Relaxed structures from a DFT study of the aqueous equilibrium [Ce(H2O)8]³⁺ + NO2⁻ ⇌ [Ce(NO2)(H2O)7]²⁺ + H2O; ligand, in any protonation state: nitrite

They can include metastable forms and fragments. Learned potentials proposed many of the starting structures.

A dissolved species (1 Ce, 14 H, 1 N and 9 O atoms, charge +2, doublet), relaxed in B3LYP-D4 in a continuum of water:
25
pbc="F F F"
Ce -0.142 -0.011 0.022
O 2.714 0.211 -2.172
N 2.006 -0.671 -1.651
O 2.271 -1.859 -1.915
O -1.246 2.05 1.06
O -0.839 -0.829 2.357
O -0.809 0.259 -2.424
O 1.95 -0.038 1.496
O 1.185 2.008 -0.804
O -2.604 -0.705 -0.191
O 0.18 -2.501 -0.287
H -0.356 0.925 -2.966
H -2.05 1.914 1.587
H 1.842 -0.177 2.451
H 1.9 1.638 -1.375
H -0.463 -0.376 3.129
H -2.817 -1.607 0.098
H 0.97 -2.603 -0.872
H -3.268 -0.136 0.231
H -1.792 -0.888 2.528
H 1.632 2.515 -0.109
H -1.757 0.366 -2.608
H 0.365 -3.016 0.515
H 2.559 0.713 1.406
H -1.431 2.815 0.493

A dissolved species (1 Ce, 12 H, 1 N and 8 O atoms, charge +2, doublet), relaxed in B3LYP-D4 in a continuum of water:
22
pbc="F F F"
Ce -0.124 -0.131 -0.366
O 0.26 -1.244 -2.764
N -0.549 -2.197 -2.667
O -1.172 -2.219 -1.575
O -0.647 2.062 -1.582
O 2.032 0.884 -1.327
O -1.058 -1.727 1.435
O 0.352 1.223 1.745
O 1.845 -1.414 0.6
O -2.494 0.576 0.239
H -0.886 -2.671 1.285
H 0.089 2.619 -1.884
H 2.78 0.271 -1.414
H -0.407 1.592 2.225
H -2.753 1.512 0.25
H 1.714 -1.901 1.429
H 2.717 -0.994 0.671
H -1.329 2.675 -1.262
H -0.787 -1.558 2.351
H -2.874 0.186 1.042
H 0.908 0.803 2.42
H 2.385 1.654 -0.852

A dissolved species (1 Ce, 14 H, 1 N and 9 O atoms, charge +2, doublet), relaxed in B3LYP-D4 in a continuum of water:
25
pbc="F F F"
Ce -0.13 -0.037 -0.017
O 2.389 -1.913 -1.782
N 2.107 -0.722 -1.559
O 2.853 0.152 -2.04
O -1.267 2.024 0.973
O -0.881 -0.807 2.315
O -0.849 0.544 -2.393
O 1.92 -0.022 1.515
O 1.264 1.973 -0.78
O -2.554 -0.86 -0.311
O 0.207 -2.531 -0.265
H -0.57 1.398 -2.762
H -2.068 1.891 1.506
H 1.782 -0.196 2.46
H 2.005 1.588 -1.305
H -0.636 -0.244 3.067
H -2.751 -1.738 0.054
H 1.033 -2.645 -0.794
H -3.273 -0.285 -0.003
H -1.834 -0.965 2.409
H 1.678 2.472 -0.058
H -1.784 0.442 -2.631
H 0.334 -3.037 0.553
H 2.495 0.759 1.473
H -1.469 2.761 0.374

A dissolved species (1 Ce, 14 H, 1 N and 9 O atoms, charge +2, doublet), relaxed in B3LYP-D4 in a continuum of water:
25
pbc="F F F"
Ce -0.102 -0.062 -0.011
O 2.553 -2.066 -1.491
N 2.279 -0.862 -1.331
O 3.089 -0.021 -1.762
O -1.225 2.067 0.82
O -1.165 -0.749 2.212
O -0.681 0.552 -2.412
O 1.694 0.14 1.794
O 1.405 1.869 -0.764
O -2.482 -0.871 -0.571
O 0.196 -2.56 -0.242
H -1.586 0.414 -2.732
H -2.092 1.969 1.246
H 1.453 -0.001 2.723
H 2.193 1.446 -1.183
H -2.129 -0.863 2.195
H -3.215 -0.251 -0.425
H 1.078 -2.712 -0.663
H -2.759 -1.701 -0.151
H -0.981 -0.208 2.997
H 1.747 2.413 -0.037
H -0.394 1.407 -2.769
H 0.184 -3.085 0.573
H 2.261 0.928 1.784
H -1.321 2.807 0.198

A dissolved species (1 Ce, 16 H, 1 N and 10 O atoms, charge +2, doublet), relaxed in B3LYP-D4 in a continuum of water:
28
pbc="F F F"
Ce -0.06 -0.096 0.104
O 1.488 3.127 -0.713
N 0.355 2.678 -0.456
O -0.595 3.484 -0.446
O 0.998 -2.212 -0.937
O 1.509 -1.176 1.874
O -1.886 -1.456 -1.146
O 2.378 0.598 -0.362
O 0.033 1.382 2.219
O -1.507 -1.339 1.841
O -2.19 1.353 0.057
O 0.008 0.44 -2.441
H -0.303 -0.293 -2.995
H -0.696 2.009 2.353
H 1.943 -2.342 -0.762
H -1.81 -2.421 -1.066
H 2.768 0.157 -1.133
H -1.098 -1.53 2.7
H -2.823 1.129 -0.643
H 2.445 -1.068 1.638
H 0.899 -2.297 -1.899
H 0.121 0.901 3.057
H -2.797 -1.251 -0.883
H -1.88 2.27 -0.141
H 2.349 1.56 -0.585
H -1.909 -2.173 1.554
H 0.871 0.693 -2.807
H 1.389 -2.128 2.017

A dissolved species (1 Ce, 14 H, 1 N and 9 O atoms, charge +2, doublet), relaxed in B3LYP-D4 in a continuum of water:
25
pbc="F F F"
Ce -0.099 0.188 -0.17
O -2.189 0.854 -1.703
N -1.784 0.491 -2.836
O -0.631 0.001 -2.824
O 1.711 -1.175 -1.401
O -2.266 -0.129 1.21
O 0.495 2.421 -1.321
O 2.252 0.928 0.653
O -1.269 -2.083 -0.7
O 0.533 -1.381 1.778
O -0.399 2 1.65
H 0.968 3.056 -0.761
H -0.691 1.707 2.529
H 1.378 -1.851 1.691
H -0.855 -2.852 -0.277
H 2.379 0.88 1.614
H -2.198 -0.141 2.178
H 1.38 -1.722 -2.132
H -0.124 -2.067 1.977
H 0.381 2.555 1.811
H -2.689 -0.97 0.97
H 2.256 -1.769 -0.861
H 2.999 0.44 0.272
H -0.25 2.915 -1.7
H -1.289 -2.294 -1.647

A dissolved species (1 Ce, 16 H, 1 N and 10 O atoms, charge +2, doublet), relaxed in B3LYP-D4 in a continuum of water:
28
pbc="F F F"
Ce -0.025 -0.059 0.071
O 1.518 3.181 -0.674
N 0.384 2.724 -0.439
O -0.568 3.527 -0.426
O 1.074 -2.125 -1.042
O 1.505 -1.22 1.812
O -1.861 -1.384 -1.201
O 2.418 0.657 -0.302
O 0.076 1.381 2.213
O -1.484 -1.317 1.792
O -2.156 1.388 0.056
O 0.113 0.505 -2.453
H -0.207 -0.197 -3.041
H -0.667 1.987 2.367
H 0.626 -2.493 -1.82
H -1.746 -2.347 -1.204
H 2.84 0.214 -1.055
H -1.082 -1.497 2.657
H -2.796 1.168 -0.638
H 2.442 -1.238 1.559
H 1.247 -2.883 -0.461
H 0.174 0.875 3.035
H -2.772 -1.235 -0.9
H -1.85 2.308 -0.136
H 2.39 1.618 -0.53
H -1.862 -2.162 1.501
H 0.985 0.755 -2.797
H 1.285 -2.132 2.057

A dissolved species (1 Ce, 16 H, 1 N and 10 O atoms, charge +2, doublet), relaxed in B3LYP-D4 in a continuum of water:
28
pbc="F F F"
Ce -0.012 -0.076 0.016
O -0.62 3.491 -0.546
N 0.341 2.699 -0.593
O 1.453 3.161 -0.91
O 1.079 -2.086 -1.221
O 1.524 -1.368 1.65
O -1.879 -1.577 -0.964
O 2.385 0.65 -0.542
O 0.455 1.383 2.095
O -1.46 -1.038 1.943
O -2.159 1.342 0.047
O -0.248 0.454 -2.497
H 0.524 0.815 -2.961
H -0.192 2.074 2.311
H 1.275 -2.867 -0.679
H -1.776 -2.533 -0.835
H 2.766 0.2 -1.312
H -1.863 -1.902 1.759
H -1.869 2.273 -0.112
H 1.256 -2.276 1.865
H 0.615 -2.425 -2.003
H 0.583 0.882 2.916
H -2.787 -1.375 -0.687
H -2.606 1.343 0.908
H 2.341 1.609 -0.777
H -1.016 -1.139 2.799
H -0.563 -0.28 -3.048
H 2.454 -1.432 1.378

A dissolved species (1 Ce, 14 H, 1 N and 9 O atoms, charge +2, doublet), relaxed in B3LYP-D4 in a continuum of water:
25
pbc="F F F"
Ce 0.072 0.088 0.014
O 2.666 0.341 -0.454
N 2.827 -0.448 -1.42
O 1.77 -1.009 -1.792
O 0.828 -2.282 0.775
O -1.321 -1.551 -1.396
O 0.342 2.58 0.62
O -2.246 1.226 -0.285
O 1.211 0.343 2.328
O -1.584 -0.804 1.789
O 0.105 1.441 -2.212
H 1.397 -2.713 0.117
H 1.352 -2.266 1.592
H -1.863 -2.172 -0.884
H -0.81 -2.102 -2.011
H 1.002 2.751 1.311
H 0.582 3.162 -0.119
H -2.214 2.19 -0.394
H -2.769 0.9 -1.035
H 0.842 -0.204 3.039
H 2.166 0.167 2.336
H -2.509 -0.563 1.623
H -1.585 -1.763 1.937
H 0.506 0.965 -2.957
H -0.768 1.724 -2.525

A dissolved species (1 Ce, 16 H, 1 N and 10 O atoms, charge +2, doublet), relaxed in B3LYP-D4 in a continuum of water:
28
pbc="F F F"
Ce -0.037 0.152 -0.021
O 2.04 -2.84 0.095
N 0.92 -2.474 0.497
O 0.237 -3.301 1.13
O -0.853 -1.589 -1.758
O 1.172 2.434 0.07
O 2.218 -0.419 -1.106
O 1.464 0.001 2.077
O -1.037 1.631 1.855
O -2.422 0.922 -0.704
O 0.004 1.193 -2.384
O -1.618 -1.34 1.373
H 1.536 0.818 2.596
H -2.803 0.45 -1.462
H 0.891 1.203 -2.778
H -1.338 -1.21 -2.508
H 2.457 -1.318 -0.771
H 1.814 2.607 -0.638
H -2.479 -1.494 0.954
H -1.743 1.191 2.354
H 2.947 0.166 -0.845
H -0.315 2.108 -2.448
H 1.646 2.618 0.897
H -1.176 -2.222 1.419
H 2.375 -0.312 1.959
H -1.406 -2.317 -1.433
H -1.409 2.485 1.582
H -3.087 0.856 -0.001

A dissolved species (1 Ce, 12 H, 1 N and 8 O atoms, charge +2, doublet), relaxed in B3LYP-D4 in a continuum of water:
22
pbc="F F F"
Ce -0.046 -0.022 -0.159
O -0.972 -1.611 -2.027
N -2.185 -1.275 -2.063
O -2.483 -0.383 -1.237
O 1.492 -2.084 -0.141
O -0.547 1.961 -1.697
O -1.057 -1.692 1.492
O -1.679 1.32 1.282
O 1.404 0.837 1.744
O 2.14 0.598 -1.349
H 2.207 -2.082 0.516
H 1.054 -2.945 -0.041
H 0.05 2.727 -1.692
H -1.445 2.328 -1.65
H -0.433 -2.265 1.966
H -1.653 -1.335 2.17
H -1.508 2.275 1.325
H -2.608 1.239 1.01
H 2.365 0.721 1.671
H 1.18 0.604 2.66
H 2.65 -0.149 -1.703
H 2.073 1.234 -2.079

A dissolved species (1 Ce, 16 H, 1 N and 10 O atoms, charge +2, doublet), relaxed in B3LYP-D4 in a continuum of water:
28
pbc="F F F"
Ce -0.126 0.113 0.011
O 3.252 -1.146 -0.668
N 2.125 -1.607 -0.405
O 2.015 -2.844 -0.318
O -1.639 -0.045 2.111
O -0.805 1.982 -1.643
O 0.051 -0.818 -2.407
O 1.275 -0.328 2.132
O -2.586 -0.201 -0.729
O -0.198 2.373 1.271
O -0.581 -2.398 0.338
O 2.062 1.283 -0.639
H -2.05 -0.913 2.251
H -2.367 0.594 2.157
H -1.593 2.498 -1.408
H -0.113 2.637 -1.827
H 0.026 -1.784 -2.498
H -0.63 -0.485 -3.014
H 0.907 0.082 2.932
H 2.212 -0.075 2.118
H -3.086 -0.852 -0.211
H -2.703 -0.466 -1.655
H 0.169 3.13 0.788
H 0.248 2.376 2.133
H 0.262 -2.859 0.109
H -1.258 -2.765 -0.251
H 2.755 0.58 -0.681
H 2.377 1.937 0.004

A dissolved species (1 Ce, 16 H, 1 N and 10 O atoms, charge +2, doublet), relaxed in B3LYP-D4 in a continuum of water:
28
pbc="F F F"
Ce -0.056 -0.066 -0.083
O 0.946 1.557 1.753
N 0.471 2.375 2.579
O -0.777 2.448 2.619
O 1.129 -1.679 -1.708
O 2.562 0.344 -0.112
O 0.718 1.5 -2.004
O -1.847 -0.268 -1.942
O -1.226 -2.387 -0.099
O 0.971 -1.625 1.744
O -1.724 -0.105 1.898
O -1.539 2.065 -0.112
H -1.532 -0.788 2.559
H -1.096 -2.883 0.725
H 1.615 -1.287 -2.45
H -1.155 2.741 -0.692
H -1.614 -0.836 -2.695
H 1.655 -2.234 1.42
H 0.334 1.346 -2.882
H 2.725 0.866 0.692
H -1.541 0.754 2.338
H -2.119 0.577 -2.333
H -1.449 2.418 0.797
H -2.188 -2.344 -0.221
H 1.407 -1.106 2.439
H 1.679 1.431 -2.123
H 3.097 -0.459 -0.009
H 0.556 -2.357 -2.1

A dissolved species (1 Ce, 16 H, 1 N and 10 O atoms, charge +2, doublet), relaxed in B3LYP-D4 in a continuum of water:
28
pbc="F F F"
Ce -0.061 -0.036 -0.098
O 0.883 1.558 1.782
N 0.385 2.368 2.604
O -0.861 2.474 2.579
O 1.228 -1.755 -1.535
O 2.558 0.416 -0.077
O 0.741 1.409 -2.096
O -1.833 -0.268 -1.965
O -1.255 -2.354 -0.101
O 0.93 -1.575 1.762
O -1.82 -0.058 1.791
O -1.5 2.126 -0.178
H -1.68 -0.751 2.454
H -1.049 -2.868 0.696
H 1.818 -1.41 -2.223
H -1.095 2.797 -0.75
H -1.691 -0.989 -2.599
H 1.618 -2.187 1.453
H 0.439 1.14 -2.977
H 2.698 0.928 0.738
H -1.658 0.793 2.252
H -1.979 0.525 -2.506
H -1.424 2.477 0.734
H -2.224 -2.291 -0.117
H 1.353 -1.053 2.463
H 1.711 1.379 -2.133
H 3.1 -0.382 0.026
H 0.668 -2.411 -1.979

A dissolved species (1 Ce, 16 H, 1 N and 10 O atoms, charge +2, doublet), relaxed in B3LYP-D4 in a continuum of water:
28
pbc="F F F"
Ce -0.072 -0.073 -0.024
O 3.501 1.012 0.429
N 2.834 2.061 0.569
O 1.589 1.939 0.46
O -0.932 -0.412 2.421
O -2.641 -0.165 -0.235
O 1.808 -1.002 1.513
O -0.245 1.653 -1.959
O -1.144 2.084 1.014
O 2.048 -0.569 -1.406
O -0.773 -1.271 -2.237
O -0.384 -2.621 0.282
H -0.444 2.758 1.021
H -2.997 -0.933 -0.71
H 2.566 -0.416 1.306
H -1.362 -1.256 2.628
H -1.145 1.965 -2.15
H 2.029 -0.203 -2.304
H -0.642 -0.709 -3.018
H -1.29 -2.958 0.192
H -0.272 -2.081 -2.422
H 0.261 2.455 -1.751
H -1.86 2.465 0.481
H -3.148 -0.113 0.592
H 1.593 -0.834 2.444
H -1.571 0.275 2.668
H -0.06 -2.973 1.126
H 2.752 -0.078 -0.931

A dissolved species (1 Ce, 16 H, 1 N and 10 O atoms, charge +2, doublet), relaxed in B3LYP-D4 in a continuum of water:
28
pbc="F F F"
Ce -0.07 -0.07 -0.018
O 3.506 1.004 0.435
N 2.843 2.056 0.577
O 1.598 1.938 0.463
O -0.94 -0.42 2.421
O -2.642 -0.137 -0.239
O 1.803 -1.002 1.526
O -0.238 1.655 -1.955
O -1.13 2.091 1.017
O 2.052 -0.569 -1.399
O -0.77 -1.264 -2.234
O -0.384 -2.618 0.273
H -0.424 2.759 1.025
H -3.002 -0.906 -0.709
H 2.566 -0.423 1.316
H -1.32 -1.287 2.634
H -1.14 1.946 -2.168
H 2.034 -0.203 -2.297
H -0.618 -0.709 -3.016
H -1.262 -2.978 0.071
H -0.289 -2.088 -2.409
H 0.246 2.468 -1.738
H -1.843 2.478 0.484
H -3.15 -0.075 0.586
H 1.593 -0.83 2.457
H -1.616 0.23 2.668
H -0.158 -2.966 1.151
H 2.756 -0.079 -0.923

A dissolved species with 12 outer waters (1 Ce, 38 H, 1 N and 21 O atoms, charge +2, doublet), relaxed in B3LYP-D4 in a continuum of water:
61
pbc="F F F"
Ce 0.31 -0.338 -0.368
O 3.006 0.038 0.159
N 3.481 -0.5 -0.864
O 2.598 -0.87 -1.679
O 1.385 -2.375 0.775
O -0.377 -2.323 -1.889
O 1.023 2.145 -0.657
O -2.003 0.728 -0.467
O 0.249 0.687 1.974
O -1.572 -1.713 0.947
O -0.009 0.604 -2.774
H 0.8 -3.156 0.712
H 1.593 -2.251 1.731
H -0.492 -3.128 -1.335
H 0.33 -2.535 -2.543
H 0.746 2.764 0.045
H 0.581 2.444 -1.468
H -2.055 1.717 -0.499
H -2.397 0.376 -1.297
H -0.233 0.098 2.599
H 1.178 0.716 2.32
H -2.396 -1.225 0.798
H -1.391 -1.645 1.916
H 0.564 0.328 -3.532
H -0.913 0.312 -3.018
O 2.584 3.506 2.697
H 3.195 3.906 2.059
H 1.701 3.544 2.264
O -1.997 3.442 -0.334
H -1.35 3.521 0.406
H -2.824 3.813 0.009
O -0.05 3.392 1.676
H -0.456 3.941 2.391
H -0.128 2.451 1.953
O -1.128 5.002 3.602
H -0.673 4.916 4.455
H -2.058 4.812 3.802
O -0.701 -4.153 0.137
H -1.293 -3.474 0.529
H -1.125 -5.013 0.268
O -0.76 -1.349 3.516
H 0.167 -1.641 3.686
H -1.22 -1.343 4.368
O 1.927 -1.807 3.441
H 2.513 -2.361 3.977
H 2.336 -0.915 3.419
O -2.476 -0.667 -2.784
H -1.932 -1.451 -2.562
H -3.218 -0.972 -3.355
O 1.504 -0.223 -4.907
H 0.967 -0.248 -5.713
H 1.613 -1.163 -4.638
O 1.783 -2.629 -3.582
H 2.205 -3.463 -3.836
H 2.387 -2.194 -2.943
O 2.861 0.779 2.82
H 2.862 1.768 2.854
H 3.233 0.558 1.944
O -4.601 -1.397 -4.395
H -4.45 -2.193 -4.929
H -5.401 -1.597 -3.884

A dissolved species with 12 outer waters (1 Ce, 38 H, 1 N and 21 O atoms, charge +2, doublet), relaxed in B3LYP-D4 in a continuum of water:
61
pbc="F F F"
Ce -0.228 0.179 0.501
O 2.434 0.684 0.297
N 2.871 -0.293 -0.361
O 2 -1.158 -0.587
O 0.385 -2.094 1.652
O -1.465 -1.537 -0.928
O -0.428 2.687 0.715
O -2.589 0.97 -0.465
O 0.865 0.915 2.794
O -1.972 -0.225 2.327
O 0.153 0.904 -1.894
H 0.619 -2.835 1.043
H -0.385 -2.433 2.162
H -1.666 -2.447 -0.603
H -1.043 -1.631 -1.814
H 0.288 3.105 1.253
H -0.513 3.253 -0.089
H -2.634 1.675 -1.168
H -2.788 0.132 -0.918
H 0.199 0.926 3.498
H 1.513 0.208 3.052
H -2.841 0.23 2.222
H -2.161 -1.176 2.487
H 0.836 1.575 -2.122
H 0.235 0.149 -2.516
O -2.062 -2.956 2.598
H -2.257 -3.551 3.337
H -2.167 -3.481 1.769
O 1.849 3.044 -2.31
H 2.49 3.171 -1.568
H 2.335 3.229 -3.128
O -2.754 2.934 -2.297
H -2.687 2.604 -3.206
H -1.926 3.451 -2.145
O 3.346 3.196 -0.011
H 4.3 3.363 -0.02
H 3.239 2.225 0.135
O -0.474 4.226 -1.57
H -0.418 5.19 -1.495
H 0.395 3.92 -1.933
O -1.905 -4.042 0.106
H -0.961 -4.327 0.035
H -2.433 -4.71 -0.356
O 0.789 -4.304 0.02
H 1.209 -4.074 -0.843
H 1.3 -5.044 0.382
O -0.027 -1.507 -3.267
H -0.384 -1.675 -4.152
H 0.667 -2.19 -3.11
O -4.196 1.263 1.713
H -5.034 0.79 1.603
H -3.763 1.236 0.826
O 1.867 -3.233 -2.27
H 2.646 -3.588 -2.724
H 2.184 -2.481 -1.713
O 1.683 3.551 2.259
H 2.361 3.524 1.551
H 1.613 2.627 2.579
O 2.437 -1.241 3.255
H 1.79 -1.697 2.665
H 3.262 -1.206 2.748

A dissolved species with 12 outer waters (1 Ce, 40 H, 1 N and 22 O atoms, charge +2, doublet), relaxed in B3LYP-D4 in a continuum of water:
64
pbc="F F F"
Ce 1.285 0.322 0.666
O 4.026 0.495 3.425
N 3.643 1.651 3.202
O 2.866 1.797 2.212
O 0.43 -0.284 2.972
O -0.652 0.427 -0.963
O 3.133 -1.218 1.492
O 1.847 2.539 -0.675
O -0.299 2.196 1.554
O 2.368 -0.434 -1.508
O 0.2 -0.866 -3.175
O 0.46 -2.089 0.262
H 0.277 2.968 1.731
H -0.404 -0.132 -1.746
H 3.515 -0.709 2.248
H 0.015 -1.162 3.171
H 1.167 2.727 -1.341
H 1.707 -0.52 -2.23
H -0.435 -0.444 -3.801
H -0.482 -2.207 0.558
H -0.045 -1.809 -3.055
H 1.815 3.292 -0.036
H -1.012 2.568 0.983
H -1.553 0.129 -0.671
H 2.774 -2.053 1.866
H -0.201 0.388 3.273
H 0.97 -2.694 0.849
H 3.045 0.217 -1.811
O -1.626 0.655 -4.559
H -1.365 1.031 -5.413
H -1.615 1.412 -3.931
O -1.417 2.575 -2.465
H -1.019 1.848 -1.922
H -0.675 3.135 -2.739
O -0.66 -2.737 3.343
H -1.153 -2.967 4.145
H -1.307 -2.754 2.595
O 1.758 4.127 1.531
H 2.33 3.433 1.943
H 2.101 4.988 1.813
O -2.25 3.443 0.028
H -2.038 3.277 -0.922
H -2.26 4.405 0.139
O -2.378 -4.496 -0.875
H -3.157 -4.416 -1.446
H -1.622 -4.172 -1.421
O 1.746 -3.487 2.267
H 0.926 -3.391 2.806
H 1.955 -4.433 2.24
O -0.147 -3.402 -2.11
H 0.527 -4.048 -2.373
H 0.199 -2.981 -1.286
O 4.141 1.621 -1.906
H 4.282 1.999 -2.787
H 3.417 2.153 -1.506
O -2.099 -2.561 1.053
H -2.558 -1.759 0.708
H -2.303 -3.284 0.41
O -4.188 1.824 1.077
H -4.074 1.818 2.04
H -3.539 2.49 0.743
O -3.122 -0.326 -0.14
H -3.557 0.429 0.341
H -3.715 -0.544 -0.876

A dissolved species with 12 outer waters (1 Ce, 40 H, 1 N and 22 O atoms, charge +2, doublet), relaxed in B3LYP-D4 in a continuum of water:
64
pbc="F F F"
Ce 0.815 -0.156 0.054
O 4.668 -0.224 0.642
N 4.392 0.95 0.335
O 3.167 1.211 0.191
O 0.546 0.029 2.618
O -1.683 0.422 0.262
O 2.524 -1.745 1.232
O 0.825 1.523 -1.959
O 0.574 2.262 0.983
O 2.521 -1.227 -1.602
O -0.443 -1.263 -1.958
O -0.39 -2.395 0.834
H 1.426 2.723 0.983
H -2.251 -0.363 0.112
H 3.373 -1.252 1.066
H 0.256 -0.795 3.067
H -0.109 1.821 -2.078
H 2.502 -0.807 -2.493
H -0.535 -0.833 -2.843
H -1.254 -2.494 0.377
H -0.057 -2.158 -2.147
H 1.361 2.329 -1.756
H -0.093 2.929 0.666
H -1.867 0.756 1.184
H 2.409 -1.765 2.195
H -0.204 0.65 2.75
H 0.174 -3.153 0.559
H 3.44 -1.171 -1.3
O -3.059 3.813 2.369
H -4.011 3.83 2.179
H -2.928 4.503 3.04
O -2.681 -1.985 -0.622
H -2.046 -1.783 -1.351
H -3.454 -2.413 -1.018
O -3.054 -0.844 4.055
H -3.178 -0.785 5.014
H -2.261 -1.419 3.933
O -1.828 2.179 -1.812
H -2.539 2.019 -2.449
H -1.929 1.498 -1.101
O 2.05 0.173 -3.932
H 1.643 0.809 -3.289
H 2.73 0.67 -4.411
O -0.737 -2.264 3.512
H -0.663 -2.485 2.55
H -0.43 -3.045 3.997
O -1.282 4.046 0.179
H -1.643 3.542 -0.581
H -1.965 3.996 0.882
O 0.605 -3.729 -2.418
H 1.015 -3.955 -1.552
H -0.087 -4.393 -2.551
O -1.94 1.3 2.762
H -2.461 0.659 3.3
H -2.402 2.167 2.768
O 1.655 -4.09 0.112
H 1.901 -4.901 0.582
H 2.182 -3.36 0.512
O -0.605 -0.333 -4.541
H 0.355 -0.124 -4.577
H -1.049 0.519 -4.668
O 2.66 3.438 -1.343
H 2.98 2.759 -0.705
H 2.371 4.184 -0.795
